Calculated properties

cubic Rh [Fm3̄m], W impurity on the (111) surface, W substituting for an edge Rh atom of the close-packed B-type step (triangular microfacet) on unreconstructed vicinal (332), terrace width 12.3 Å, one W per 8.0 Å of step
functional: LDA on rescaled PBEsol geometries
magnetic moment of W: 0.0 μB

hexagonal B₂Nb [P6/mmm], one excess W atom, on a B site, having kicked out the B atom
functional: r2SCAN meta-GGA
magnetic moment of W: 0 μB
relaxation volume: 27.9 Å³
shortest W-B distance: 2.03 Å